{"compound": "a free-standing (010) film of 6 cation layers cut from polar orthorhombic (Pca21) Hf0.5Zr0.5O2", "system": "polar axis c, Hf and Zr in alternate planes, 2×1 cell, bare, doped with 1 Si for Hf per 53 Å² cell, dopants in the outermost cation layer", "method": "r2SCAN on r2SCAN+rVV10 geometries", "remark": "not checked against measurements", "Si substitution energy referenced to α-cristobalite (taken up) and monoclinic HfO2 (given off) [eV per Si]": -0.205, "ΔE_vac(doped) − ΔE_vac(undoped) with ΔE_vac taken as dopant-side face minus far face [eV]": -0.16}
{"compound": "M-phase (P21/c) ZrO2 (-111) film with 6 layers of metal ions and vacuum on both sides", "system": "with 2 H2O taken up on each face, doped with 1 Si for Zr per 44 Å² cell, dopants in the second cation layer", "method": "LDA on r2SCAN+rVV10 geometries", "remark": "not checked against measurements", "Si substitution energy referenced to α-cristobalite (taken up) and monoclinic ZrO2 (given off) [eV per Si]": 1.335}